DFT results

α-tungsten monoboride (space group #141) / RPBE (remark: not checked against measurements) / e-ph coupling constant 0.478 / a-axis transport EPC constant 0.547 / λtr along the c axis 0.459 / Allen-Dynes logarithmic average phonon frequency 23.0 meV
D1a Ni4W / r2SCAN with spin–orbit coupling (remark: not checked against measurements) / e-ph coupling constant 0.235 / a-axis transport EPC constant 0.286 / λtr along the c axis 0.287 / Allen-Dynes logarithmic average phonon frequency 21.6 meV